With DFT-r2SCAN, we obtain for As2BiCs5Si (P21/m) a density of 4.49 g/cm³, an energy above competing phases of 34 meV/atom and a cohesive energy of 2.31 eV/atom. With DFT-r2SCAN, we obtain for N6Sc5Ti (C2/m) a density of 4.50 g/cm³, an energy above competing phases of -3 meV/atom, a cohesive energy of 6.60 eV/atom and a states at Fermi level of 0.14 per eV per atom. Calculations on CdP2 (Pna21) with r2SCAN+rVV10 yield a density of 4.19 g/cm³, an energy above competing phases of -29 meV/atom and a cohesive energy of 2.99 eV/atom. In experiments on it, the density is 4.18 g/cm³ (α, single crystal, X-ray). With DFT-r2SCAN, we obtain for Ca7N6Zr (Ibam) a density of 3.13 g/cm³, an energy above competing phases of 58 meV/atom and a cohesive energy of 4.64 eV/atom.